amorphous phase of GeSe, reaction Ge-Se + HCl → Ge-Cl + H-Se of one molecule with one Ge-Se bond, at one 2.41 Å bond picked for a low transition state, with the attacked Ge bonded to 1 Se and 3 Ge, and the leaving Se to 2 Ge at an angle of 113° to the bond
functional: r2SCAN on r2SCAN+rVV10 geometries
remark: barely checked against measurements; a learned potential made the glass; probably about 0.2 eV too low, to judge by coupled cluster on molecules; the attacked bond doesn't fully break
energy of the transition state with respect to the separated reactants (free molecule and glass): 0.52 eV
reaction barrier measured from the molecule's most stable state beside the bond: 0.82 eV

N replacing O near the interface of an amorphous HfO2 layer on amorphous InGa3Zn2O8, 6.4 Å into the amorphous InGa3Zn2O8 from interface 1, at a site bonded to 2 Ga + 1 In
functional: r²SCAN
remark: one site in one model; shallow levels aren't counted
stable charge state q at EF = EV (amorphous InGa3Zn2O8): 1 e
q at EF = E_CBM of amorphous InGa3Zn2O8: -1 e

amorphous phase of Ta3N5, one Ar atom, at one cell's bottleneck, in a ring of 5 Ta and 5 N atoms, centred 1.78 Å from the nearest atom of the undisturbed glass, closest contact Ar to N 2.44 Å
functional: r2SCAN on r2SCAN+rVV10 geometries
remark: not checked against measurements; a learned potential made the glass; bonds of the glass change; a lower path may be missing
permeation activation energy EP (maximum along the most favorable pathway through the glass, measured from the free gas): 6.05 eV

gas-phase protolysis TiCpCl3 + HCl → TiCl4 + CpH
functional: CCSD(T)//ωB97X-D3(BJ)
remark: the same calculation in ωB97M-V missed its lab check on activation energies; its basis overbinds saddles with such heavy atoms, so the barrier is probably too low
298 K activation enthalpy for the singlet channel measured from the separated-reactant asymptote: 155.6 kJ mol⁻¹